[r²SCAN] 3C-SiC [F-43m], Ta on C's site, charge +3, Ta relaxed off the site, like an interstitial beside a vacancy: d(Ta–C) for the 3 closest C neighboring Ta or its starting site = 2.12 Å, spring constant for stretching between tantalum and each of the 3 closest carbon atoms adjacent to it or to its initial position = 11.8 eV/Å², d(Ta–Si) for the 3 closest Si neighboring Ta or its starting site = 2.35 Å, spring constant for stretching between tantalum and each of the 3 closest silicon atoms adjacent to it or to its initial position = 17.9 eV/Å², 4th shortest Ta···Si contact distance among Si atoms adjacent to Ta or to its initial position = 3.17 Å, radial force constant for the 4th shortest Ta–Si contact (counting Si atoms neighbouring Ta or its unrelaxed site) = -0.2 eV/Å²